Computed values

One NO molecule in hydrogenated amorphous silicon nitride (SiN:H) with 20% H (modelled as Si44N62H26) (at one cell's lowest site, centred 2.2 Å from the nearest atom of the undisturbed glass, closest contact N to H 2.25 Å) was studied in rev-vdW-DF2 on r2SCAN+rVV10 geometries (remark: not checked against measurements; the glass is a bond-switching model; the search can miss sites where the gas takes an electron or reacts), where its dissolution energy (referenced to the free gas, negative if favorable) equals -0.09 eV.
Within DFT-r2SCAN, an interstitial Zn atom in Si-rich hydrogenated amorphous silicon nitride (a-SiN:H) containing 13 at.% H (defect charge +1, E$_F$ at mid-gap, mean over cells (lowest-energy site in each)) (remark: not checked against measurements; the glass is a bond-switching model) is found to have a heat of solution relative to bulk Zn of 2.21 eV and a formation energy with μ_Zn set to the energy of an isolated Zn atom of 0.73 eV.
an added Mo atom in a-Ni$_{50}$Ta$_{50}$ (largest-void insertion with ionic relaxation, mean of the per-site values) was studied in DFT-r2SCAN (remark: not checked against measurements; a learned potential made the glass), where its heat of solution relative to bulk Mo equals 0.86 eV and its E$_{sol}$ at the TS of the minimum-barrier hop (vs. bulk Mo) equals 2.34 eV.
Within rev-vdW-DF2 on r2SCAN+rVV10 geometries, one H2O molecule in glassy Al$_2$O$_3$ (deepest energy well in a single cell, centered 1.75 Å from the closest atom of the undisturbed matrix, with a closest contact of 1.36 Å between H and O) (remark: not checked against measurements; a learned potential made the glass; bonds of the glass change; for the intact gas, which may also react with the glass) is found to have a dissolution energy (referenced to the free gas, negative if favorable) of 0.15 eV.